Simulation summary

Q: What does r2SCAN+rVV10 give for orthorhombic NaGe$_2$N$_3$ (Cmc2$_1$)?
A: The magnetic moment per atom is 0.00 μ_B/atom.